Computed values

CH3C(CH)O adsorbed on Si-terminated NiSi2(111) was studied in rev-vdW-DF2 (remark: this method missed its lab check), where its energy of formation from CH₄(g), H₂O(g) and H₂(g) equals 2.33 eV.
CH₂C(CH₂)N on Si-terminated TaSi₂(10-12) was studied in optB88-vdW//rev-vdW-DF2 (remark: the same calculation in rev-vdW-DF2 missed its lab check), where its energy of formation from CH₄(g), NH₃(g) and H₂(g) equals 2.35 eV.
cyclo[C(CH2)CHCHCHCHCH] adsorbed on Mo(110) precovered with 9.1 O per nm² (1.75 nm² of surface per periodic cell) was studied in RPBE//rev-vdW-DF2 (remark: the same calculation in rev-vdW-DF2 missed its lab check on clean surfaces), where its reaction energy of formation from gaseous CH₄ and gaseous H₂ equals 8.62 eV.
Within rev-vdW-DF2, the SiH adsorbate on Ru(10-15) (remark: this method missed its lab check) is found to have a reaction energy of formation from gaseous SiH₄ and gaseous H₂ of -2.53 eV.
an interstitial O₂ in amorphous InGaZnO_x (In:Ga:Zn = 3:1:1) (site: beside a void, form at q = 0: triplet O₂, metal bonds: none on either O, E_C − E_F = 0 eV, reference: O₂(g)) was studied in HSE (remark: a learned potential made the glass; not checked against measurements, and a related check on crystals missed; without dispersion; one site in one model), where its formation energy of the defect in the -2 charge state equals 0.53 eV.
fluorine substituting for oxygen in amorphous InGaZnO₄ generated with a cooling rate of 3 K/ps (mean over sites, E_F = E_CBM, vs. ½F₂ and ½O₂) was studied in DD-PBE0 (remark: a learned potential made the glass; not checked against measurements; some sites trap no further electrons; some of its traps are shallow in r2SCAN, and may ionise in a larger cell), where its formation energy of the defect in the -1 charge state equals 0.29 eV.
CCHC/C54-TiSi₂(131) (Si/Ti-terminated, axis convention a < b < c) was studied in RPBE//rev-vdW-DF2 (remark: the same calculation in rev-vdW-DF2 missed its lab check), where its reaction energy of formation from gaseous CH₄ and gaseous H₂ equals 4.49 eV.
CH3C(CH3)N adsorbed on Co(0001) was studied in r2SCAN+rVV10//rev-vdW-DF2 (remark: the same calculation in rev-vdW-DF2 missed its lab check), where its energy of formation from CH₄(g), NH₃(g) and H₂(g) equals 2.02 eV.